DFT results

Hf2Co3Ga (R-3m) was studied in MACE-MPA-0 (machine-learned potential), where its compression modulus equals 177 GPa. Mn$_{2}$Co$_{3}$Si (#194) (lattice parameters set to Ti$_{2}$Co$_{3}$Si values) was studied in DFT-PBEsol, where its compression modulus equals 145 GPa.